Simulation summary

DFT (r2SCAN) predicts that KCaCO3F (P-6m2, hexagonal) ((0001) in-plane biaxial strain of +2%, no out-of-plane cell relaxation) has an energy relative to the unstrained cell of 4.038 meV/atom and a mean in-plane stress, positive in tension of 2.614 GPa.

MEAM (force field) predicts that PdNi3 (Cmmm, orthorhombic) ((100) in-plane biaxial strain of -3.6%) has an energy relative to the unstrained cell of 34.56 meV/atom and a mean in-plane stress, positive in tension of -12.84 GPa.

PET-OMAD-S (machine-learned potential) predicts that Bi2O2Se (I4/mmm) (+1.2% biaxial strain in the (110) plane) has an energy relative to the unstrained cell of 2.415 meV/atom and a mean in-plane stress, positive in tension of 1.729 GPa.

PET-OMat-S (machine-learned potential) gives In5GaN6 (P3m1, trigonal) (uniaxially strained by -1% along [11-20]) an energy relative to the unstrained cell of 0.740 meV/atom and a uniaxial stress, positive in tension of -1.591 GPa.

DFT (r2SCAN) predicts that SiGe5N8 (Pm, monoclinic) ((001) in-plane biaxial strain of -1.5%) has an energy relative to the unstrained cell of 7.125 meV/atom and a mean in-plane stress, positive in tension of -6.098 GPa.

DFT (PBEsol) gives In2GaAlO6 (Cm, monoclinic) ((100) in-plane biaxial strain of -3.6%, no out-of-plane cell relaxation) (remark: doubtful: two programs disagree under PBEsol) an energy relative to the unstrained cell of 34.58 meV/atom.

SevenNet-l3i5 (machine-learned potential) gives RhCoPt2 (C2/m, monoclinic) (uniaxially strained by -1% along [001]) an energy relative to the unstrained cell of 0.878 meV/atom and a uniaxial stress, positive in tension of -1.933 GPa.

DFT (PBEsol) gives Si3GeSn2 (Cm, monoclinic) (uniaxially strained by -1.5% along [001]) an energy relative to the unstrained cell of 1.904 meV/atom and a uniaxial stress, positive in tension of -1.597 GPa.

DFT (PBEsol) gives an isolated sheet of carbon (C) (biaxial strain ε_∥ = -1.2%) an energy relative to the unstrained cell of 10.60 meV/atom and a mean in-plane stress, positive in tension of -5.404 N/m.

EAM (force field) predicts that Fe2PtNi9 (Cmmm, orthorhombic) (uniaxially strained by -0.8% along [100]) has an energy relative to the unstrained cell of 0.464 meV/atom and a uniaxial stress, positive in tension of -1.706 GPa.

DFT (PBE) gives Ga5AlP3As3 (Pm, monoclinic) ((010) in-plane biaxial strain of +2.4%) an energy relative to the unstrained cell of 11.28 meV/atom and a mean in-plane stress, positive in tension of 3.449 GPa.

PET-OMat-S+D3(BJ) (machine-learned potential) predicts that WMoSSe3 (Cm) (+5.4% shear strain between [010] and [100]) has an energy relative to the unstrained cell of 3.394 meV/atom and a shear stress of 1.019 GPa.

MACE-MPA-0 (machine-learned potential) gives CoPtSi2 (P21, monoclinic) ((001) in-plane biaxial strain of -1%) an energy relative to the unstrained cell of 0.593 meV/atom and a mean in-plane stress, positive in tension of -0.741 GPa.

WC predicts that SiGe (Pmma, orthorhombic) ((100) in-plane biaxial strain of +1.2%) has an energy relative to the unstrained cell of 3.507 meV/atom and a mean in-plane stress, positive in tension of 2.102 GPa.

RPBE predicts that Ni2Pt2GeSi3 (Pm, monoclinic) (uniaxial ε_[010] = +1.6%, ε_⊥ = 0) has an energy relative to the unstrained cell of 2.297 meV/atom and a uniaxial stress, positive in tension of 3.069 GPa.

SevenNet-0 (machine-learned potential) predicts that Cs2Pb2Br3Cl3 (R-3m, rhombohedral) ((0001) in-plane biaxial strain of +1%) has an energy relative to the unstrained cell of 0.561 meV/atom and a mean in-plane stress, positive in tension of 0.219 GPa.

PBE+D3(BJ) predicts that BiSb3SeTe5 (Cm, monoclinic) ((100) in-plane biaxial strain of -4.5%, no out-of-plane cell relaxation) has an energy relative to the unstrained cell of 43.94 meV/atom and a mean in-plane stress, positive in tension of -5.407 GPa.

DFT (PBE) gives Si3Ge3N8 (Pm) (+1.5% shear strain between [100] and [010]) an energy relative to the unstrained cell of 0.623 meV/atom and a shear stress of 1.148 GPa.

PET-OMat-S (machine-learned potential) gives InGaO3 (Cm, monoclinic) (uniaxially strained by -1.2% along [010]) an energy relative to the unstrained cell of 1.068 meV/atom and a uniaxial stress, positive in tension of -2.241 GPa.

DFT (PBE) gives InGa3As4 (Cm, monoclinic) ((100) in-plane biaxial strain of -0.8%) an energy relative to the unstrained cell of 1.463 meV/atom and a mean in-plane stress, positive in tension of -1.107 GPa.

vdW-DF-C09 gives hexagonal YAlO3 (P63/mmc) (+4.5% biaxial strain in the (11-20) plane, other dimensions held) an energy relative to the unstrained cell of 55.40 meV/atom and a mean in-plane stress, positive in tension of 15.16 GPa.

DFT (PBEsol) predicts that Al2CS (R3m, rhombohedral) (uniaxially strained by +1% along [1-100]) has an energy relative to the unstrained cell of 0.901 meV/atom and a uniaxial stress, positive in tension of 1.887 GPa.

PET-OMat-S (machine-learned potential) gives Ga3AlAs3Sb (P3m1, trigonal) ((10-10) in-plane biaxial strain of +2.4%, no out-of-plane cell relaxation) an energy relative to the unstrained cell of 11.69 meV/atom and a mean in-plane stress, positive in tension of 2.905 GPa.

MACE-MPA-0 (machine-learned potential) predicts that Na3MnCPO7 (P21/m) (+0.8% uniaxial strain along [010]) has an energy relative to the unstrained cell of 0.188 meV/atom and a uniaxial stress, positive in tension of 0.590 GPa.